Computed values

* Hf<sub>0.5</sub>Zr<sub>0.5</sub>O<sub>2</sub>/SiO<sub>2</sub>/Si(001), O atom (bonded to 2 Si at 1.63 Å with an angle of 169°; 4.6 Å from the defect's centre; 0.2 Å into the Si from the Si/SiO2 interface at the channel's lower face) at an O vacancy (charge 0; 2.3 Å into the amorphous SiO2 from the SiO2/Hf0.5Zr0.5O2 interface nearest the channel's lower face) in a stack: PBEsol ΔSCF on HSE06 geometries (remark: atoms' shifts narrowly missed their lab check; one small model of the interface; includes a wider rearrangement of the stack) ΔE<sub>B</sub>(O 1s) relative to the same atom in the defect-free system 0.02 eV, initial-state component of the O 1s CLS vs. the same atom in the defect-free cell 0.04 eV, ΔE<sub>B</sub>^final(O 1s), screening term only, vs. the same atom without the defect -0.02 eV
* C (Fd-3m), Sn on C's site next to a vacancy of C, charge +1, spin 1/2, about C2h symmetry, nucleus: C with 3 C at 1.51 to 1.52 Å and 1 Sn at 2.10 Å, 2.85 Å from the atom with the most spin, mean of 4 alike: r²SCAN on HSE06 geometries net spin within the atom's Voronoi cell 0.068 electrons
* O vacancy close to the GaN(0001)/HfO<sub>2</sub> interface, interface 2, GaN (000-1) (N face)/amorphous HfO<sub>2</sub>, d = 1.5 Å into the HfO<sub>2</sub>, site bonded to 3 Hf atoms: HSE06 (remark: one site in one model; the defect moves or rebonds away from this site; this method missed its lab check) ε(+1/0) − E<sub>VBM</sub>, GaN 2.21 eV, (+1/0) charge transition level below the CBM of GaN 1.00 eV, E(+1/0) − E<sub>V</sub>, with E<sub>V</sub> of amorphous HfO<sub>2</sub> 2.97 eV, thermodynamic transition level (+1/0), energy below the conduction band minimum of amorphous HfO<sub>2</sub> 2.58 eV
* amorphous In-Zn-O with In:Zn = 2:1, O atom (bonded to 4 In at 2.10 to 2.26 Å), defect-free, melt-quenched sample 6: HSE06 on r²SCAN geometries (remark: such values missed their lab check; a learned potential made the glass) ¹⁷O quadrupolar coupling constant C_Q 4.08 MHz
* GaAl<sub>3</sub>P<sub>4</sub> (P-43m, No. 215), C at the P position, ordered alloy, at the chemical-potential limit that minimizes the defect formation energy, μ_C = 0 eV and μ_P = -1.05 eV referenced to the elements: r²SCAN with HSE06 band edges + a hydrogenic model with r²SCAN's band mass (remark: not checked against measurements) formation energy at the VBM for charge state 0 2.24 eV
* α-cristobalite SiO2(101) with 4.9 single silanols per nm², C atom (in C10H18HfNO; bonded to H, 2 C and Hf; one of 5 alike) of the adsorbed product of the step O-Hf(C5H5)(NMe2)2* + iPrOH → O-Hf(C5H5)(NMe2)(OiPr)* + HNMe2 (earlier: HfCp(NMe2)3 binds at O-H and loses NMe2 as HNMe2), coverage 0.61 per nm²: PBEsol ΔSCF on r²SCAN+rVV10 geometries (remark: not checked against measurements; the product may have lower forms) shift in carbon 1s binding energy from that of carbon bonded to H, 2 C and Hf in gaseous cyclopentadienyltris(dimethylamido)hafnium 0.26 eV
* HfZrO<sub>4</sub> (Pc, No. 7), pair made of N at the O position and La at the Zr position, polar orthorhombic phase, alternating Hf and Zr (001) planes, 0 charge state, 3-fold coordinated O site, C1 symmetry: r²SCAN nitrogen–oxygen bond distance in the defect center 1.532 Å, net spin magnetic moment 0 Bohr magnetons
* an extra Ir atom in amorphous Ga2O3, charge -1, Fermi level at mid-gap, mean over cells' lowest sites: r²SCAN (remark: not checked against measurements; a learned potential made the glass; charge or spin leaves the guest in some cells) solution energy referenced to bulk Ir 4.11 eV, solution energy with a gas-phase Ir atom as reference -3.00 eV
* cobalt substituting for tungsten at the (211) twin boundary in C11b WSi<sub>2</sub>, 1 solute atom per 0.85 nm²: r²SCAN (remark: not checked against measurements) solute segregation energy to the energetically preferred site from a substitutional site in bulk WSi<sub>2</sub> (negative if bound) -0.78 eV
* substrate-free Hf<sub>0.5</sub>Zr<sub>0.5</sub>O<sub>2</sub> film 6 cation layers thick, cut parallel to the (001) plane of the monoclinic P21/c crystal, 2×1 cell with Hf and Zr in alternating planes, unpassivated surfaces, 2 Y replacing Hf and 1 O vacancy per 53-Å² cell, dopants in cation layer 2 counted from the side with the lower vacuum level before doping: one-shot HSE06 on r²SCAN+rVV10 orbitals and geometries (remark: not checked against measurements) doping reaction energy (reactant: bixbyite Y<sub>2</sub>O<sub>3</sub>, by-product: monoclinic HfO<sub>2</sub>) 0.476 eV per Y
* Ni2Al3 (P-3m1), randomly placed C atoms on Ni sites, 6.0 per 100 lattice sites, or 15% of the Ni sites, atoms at rest, averaged over directions: r²SCAN + Kubo-Greenwood on PBEsol geometries (remark: many defects may have changed form on relaxing; a cell changed shape, which a film might not allow) ρ<sub>res</sub> 122 uOhm cm, residual resistivity per unit defect concentration 20 μΩ cm per % of sites
* bare GeO<sub>2</sub> rutile (110), etch step F2(g) → F (on 1 Ge) + F (on 1 O) (F2 breaking its F-F bond), 1.07 nm² surface cell: HSE06-D3(BJ)//r²SCAN+rVV10 (remark: sensitive to the slab's thickness) calculated HOMO–LUMO gap of the thin slab before the step, including surface states 3.49 eV, highest occupied orbital energy of the initial slab on the absolute vacuum scale -9.17 eV, lowest unoccupied orbital energy of the initial slab on the absolute vacuum scale -5.68 eV, calculated electronic band gap of the product-adsorbed thin slab, with surface states included 3.53 eV